DFT results

When the neutral In vacancy (V_In) (next to 6 Pt) in trigonal La2Pt3NiIn2 (P3m1) (32 atoms per supercell, pure elements as reference) is calculated with HSE06 hybrid DFT (remark: doubtful: it includes the strain energy of another functional's geometry), the formation energy is 2.33 eV.